Simulation summary

DFT (PBEsol) run on hydroxylated α-Al2O3(0001), with 15.3 bridging OH per nm², band of the O-H stretch of hydrogen-bonded OH bonded to two Al (one mode per cell) at the reacting site after the step Ru(dmbd)(CO)3 → Ru(dmbd)(CO)2* + CO (dmbd = 2,3-dimethylbutadiene), 1.4 nm² cell (remark: such values missed their lab check in r2SCAN+rVV10; the product may have lower forms) finished: harmonic wavenumber = 3495 cm-1
DFT (PBEsol) run on OH-terminated α-cristobalite SiO2(101) with 4.9 single Si-OH groups per nm², band of the bend of OH bonded to Ga and Si (one mode per cell) at the reacting site after the step Ga-O-H* + HfCl4 → Ga-O-HfCl3* + HCl (earlier: GaMe3 binds at O-H and loses Me as CH4, then H2O replaces the grafted group's Me with OH, releasing CH4 (twice)), 1.6 nm² cell (remark: such values missed their lab check in r2SCAN+rVV10; another conformer than in r2SCAN+rVV10; the product may have lower forms) finished: harmonic wavenumber = 985 cm-1
DFT (PBEsol) run on hydroxylated (-111)-oriented monoclinic HfO2 surface with 2.3 × 10¹⁴ terminal and 2.3 × 10¹⁴ bridging OH per cm², band of the bend of OH bonded to two Hf (the lower in wavenumber of 2 such; one mode per cell) at the reacting site before the step O-H* + InMe3 → O-InMe2* + CH4, 1.3 nm² cell (remark: such values missed their lab check in r2SCAN+rVV10) finished: harmonic wavenumber = 1022 cm-1
r²SCAN+rVV10 run on amorphous Si3N4 slab bearing 4.3 NH2 and 4.3 NH per square nanometer of surface, band of the symmetric C-H stretch of CH3 bonded to N (the higher in wavenumber of 2 such; one mode per cell) at the reacting site after the step N-H* + Hf(NMe2)4 → N-Hf(NMe2)3* + HNMe2, 1.2 nm² cell (remark: such values missed their lab check in r2SCAN+rVV10; one small patch, and a learned potential made the glass; the product may have lower forms) finished: harmonic wavenumber = 2968 cm-1, anharmonic wavenumber (Morse estimate) = 2834 cm-1, harmonic wavenumber with D in place of H = 2136 cm-1
r²SCAN+rVV10 run on Si(111) slab bearing a single chemisorbed OH on every top-layer atom, gain peak (mostly the O-H stretch of hydrogen-bonded OH bonded to Si) in the infrared difference spectrum (after less before, reacting groups only, field normal to the surface, 20 cm-1 line width) of the step O-H* + MoO2Cl2 → O-MoO2Cl* + HCl, 1.2 nm² cell (remark: an idealized termination; the product may have lower forms) finished: harmonic wavenumber = 3597 cm-1
r²SCAN+rVV10 run on Ge(100)-p(2×2) (clean, buckled dimers), band of the antisymmetric deformation of CH3 bonded to N (4 modes per cell) at the reacting site after the step SiMe3(NMe2) → SiMe3* + NMe2*, 1.3 nm² cell (remark: the product may have lower forms) finished: harmonic wavenumber (intensity-weighted mean) = 1469 cm-1, harmonic wavenumber with D in place of H = 1058 cm-1
DFT (r2SCAN) run on 4H-SiC (space group P63mc, hexagonal), (As(Si) + N(i)) complex, 4H polytype, charge +1, C1 symmetry, local vibrational mode: the 3rd highest of 4 (remark: may lie within the host's longitudinal optical band) finished: harmonic wavenumber = 1012 cm-1, harmonic wavenumber (¹³C in place of ¹²C at a C 1.35 Å from the defect's N) = 982 cm-1
r²SCAN+rVV10 run on a-InGaZnO4 surface at a coverage of 6.9 OH/nm², band of the symmetric C-H stretch of CH3 bonded to Si (the higher in wavenumber of 2 such; one mode per cell) at the reacting site after the step O-H* + O-SiMe2(NMe2)* → (O)2SiMe2* + HNMe2 (earlier: SiMe2(NMe2)2 binds at O-H and loses NMe2 as HNMe2), 1.2 nm² cell (remark: such values missed their lab check in r2SCAN+rVV10; one small patch, and a learned potential made the glass; the product may have lower forms) finished: harmonic wavenumber = 3018 cm-1, anharmonic wavenumber (Morse estimate) = 2891 cm-1, harmonic wavenumber with D in place of H = 2168 cm-1
DFT (r2SCAN) run on wurtzite GaN (space group P63mc, hexagonal), (Fe(Ga) + Be(i)) complex, charge +2, Cs symmetry, local vibrational mode: the 3rd highest of 5, in a phonon gap (remark: its lab check passed, but had no case like this) finished: harmonic wavenumber = 483 cm-1